| formula | space group | case | theory | remark | result |
|---|---|---|---|---|---|
| the aqueous equilibrium [Co(H2O)6]²⁺ + C2H2N3⁻ ⇌ [Co(C2H2N3)(H2O)5]⁺ + H2O | - | ligand, in any protonation state: 1,2,3-triazole | ωB97M-V/SMD//B3LYP-D4 with no outer waters | this method missed its lab check; the method's mean absolute error on like measurements is 8.1 log units | base-10 logarithm of the binding constant K at 25 °C 8.9; standard reaction Gibbs energy at 25 °C -50.6 kJ/mol |
| w-GaN:In with In at 25% of cation sites | - | stress-free, Ga₃₆In₁₂N₄₈ SQS supercell, one configuration | r2SCAN+rVV10 | - | Ga effective coordination number 4.0; average length of bonds to Ga 1.956 angstrom; In effective coordination number 4.0; average length of bonds to In 2.127 angstrom; N effective coordination number 3.8; average length of bonds to N 1.984 angstrom |
| antipolar o-HfO₂ (Pbca) containing 12.5% Gd and 6.25% Ge on a cation basis plus compensating V_O on 3.12% of the O sublattice | - | stress-free, Hf₂₆Gd₄Ge₂O₆₂ SQS supercell, one configuration | r²SCAN | not checked against measurements; a more distorted form of the stress-free antipolar phase is lower | shortest lattice parameter of the pseudocubic cell 5.051 angstrom; intermediate pseudocubic lattice constant 5.120 angstrom; length of the longest pseudocubic cell edge 5.245 angstrom |
| (101) surface of α-cristobalite SiO₂ with 4.9 Si–H bonds per nm² | - | reaction Si-H* + MoCl5 → Si-MoCl4* + HCl, 1.63 nm² periodic slab, gas held at 10 Pa | transition-state theory on r2SCAN+rVV10 | this method missed its lab check on sticking probabilities; with estimated vibrations | log10 of the prefactor of the reaction from the adsorbed state in s⁻¹ at 250 °C 11.9; common logarithm of the forward reaction rate coefficient (per second, from the adsorbed state) at 250 °C 0.2 |
| Si | Fd-3m | interstitial Zn at the Frank partial of interstitial type, Burgers vector 1/3⟨111⟩, line along ⟨110⟩, fault plane (111), core structure: 5/7 ring, with every atom fourfold, one defect per 15.4 Å of line | r²SCAN | this method missed its lab check | Eb to the dislocation (Eb > 0 attractive), EF at midgap, q_core = 0, q_bulk = +1 1.34 eV; binding energy to the dislocation in charge state +1 (positive = attractive) 1.07 eV; binding energy to the dislocation in charge state 0 (positive = attractive) 1.35 eV |
| phosphosilicate glass (PSG) with P:Si = 1:8 (Si₃₂P₄O₇₄ model) | - | reaction Si-O + HF → Si-F + H-O of one molecule with one Si-O bond, site selected as typical, Si–O distance 1.62 Å, first shell of 4 O for the attacked Si and 2 Si for the leaving O, Si–O–Si = 148° | transition-state theory on r2SCAN+rVV10 | not checked against measurements; the glass is a bond-switching model; no tunnelling or back reaction | log10(A/s⁻¹) at 900 °C (ZPE term included in A) 12.6 |
| bare anatase TiO2(101) | - | ligand transfer O* + NbF5 → O-NbF4* + F*, which hands F to a top Ti atom (originally bonded to 5 O), 1.55 nm² cell | rev-vdW-DF2//r2SCAN+rVV10 | not checked against measurements | adsorption energy before reaction (negative if bound) -1.70 eV; reaction energy from the separated reactants to the product -1.43 eV; energy of reaction at the most stable site found, referenced to the separated reactants -1.55 eV |
| bare (111)-oriented iridium surface | - | O atom (bonded to Mo, and to Ir of the surface) of intact adsorbed MoOCl4, adsorbed at an areal density of 0.98/nm² | r2SCAN ΔSCF on r2SCAN+rVV10 geometries | not checked against measurements; partly dissociated, with a bond stretched by over 18%; at best metastable, as a reacted form is lower | BE(O 1s) + Φ(adsorbate-free surface) − BE(O 1s, O bonded to Mo in MoOCl₄ gas) -3.44 eV; O 1s BE shift, initial-state part (adsorbate-free surface WF added, reference: O bonded to Mo in gas-phase MoOCl₄) -0.63 eV; core-hole screening part of the O 1s CLS relative to O bonded to Mo in an isolated MoOCl₄ molecule, with the pre-adsorption surface work function added to the binding energy -2.81 eV |